rev-vdW-DF2 gives CoCp(CO)2 adsorbed on Co/Si-terminated CoSi2(110) a longest C-O bond length in the adsorbate of 1.17 Å.
rev-vdW-DF2 predicts that Rh(acac)(CO)2 adsorbed on Al/Rh-terminated RhAl(110) (acac: acetylacetonate) has a longest C-O bond length in the adsorbate of 1.38 Å and a longest Rh-C bond length in the adsorbate of 2.02 Å.
rev-vdW-DF2 predicts that adsorbed Ta(CO)4 on Si-terminated TaSi2(10-12) (remark: the surface itself rearranges) has a longest C-O bond length in the adsorbate of 1.36 Å.
rev-vdW-DF2 gives Ti(CH3CH(CH3)OH)(CH3CH(CH3)O)3N adsorbed on N/Ti-terminated TiN(100) a longest C-O bond length in the adsorbate of 1.46 Å and a d(Ti–N) in the adsorbate of 1.76 Å.
rev-vdW-DF2 predicts that Rh(C2H4)2(acac) adsorbed on Rh(111) (acac: acetylacetonate) has a longest C-O bond length in the adsorbate of 1.39 Å.
rev-vdW-DF2 predicts that Ir(CH3C(O)CHC(CH2)O)(acac)2 adsorbed on Si-terminated IrSi(011) (axes b < a < c) (acac: acetylacetonate) has a longest C-O bond length in the adsorbate of 1.46 Å.
rev-vdW-DF2 gives Ir(CH2CHCH)(CO)3* on Al/Ir-terminated IrAl(110) a longest C-O bond length in the adsorbate of 1.19 Å.
rev-vdW-DF2 predicts that Al(acac)Cl adsorbed on Al-terminated RuAl(100) (acac: acetylacetonate) has a longest C-O bond length in the adsorbate of 1.50 Å and a d(Al–Cl) in the adsorbate of 2.15 Å.
rev-vdW-DF2 predicts that Al(CH3CH(CH2)CH3)(acac) adsorbed on Al-terminated θ-CuAl2(001) (acac: acetylacetonate) has a longest C-O bond length in the adsorbate of 1.50 Å.
rev-vdW-DF2 gives adsorbed Nb(CO)4 on Si-terminated NbSi2(10-12) (remark: the surface itself rearranges) a longest C-O bond length in the adsorbate of 1.34 Å.
rev-vdW-DF2 predicts that MoCp(CO)2(NO) adsorbed on Mo(110) precovered with 11.4 O per nm² (1.75 nm² cell) (remark: the layer rearranges into a higher form than its reference, and a lower one may exist; the layer has a lower arrangement that the search missed) has a longest C-O bond length in the adsorbate of 1.22 Å, a d(Mo–N) in the adsorbate of 2.13 Å and a d(N–O) in the adsorbate of 1.41 Å.
rev-vdW-DF2 gives Ru(acac)3 adsorbed on Ru(0001) precovered with 1.3 acac per nm² (1.59 nm² cell, acac: acetylacetonate) a longest C-O bond length in the adsorbate of 1.43 Å.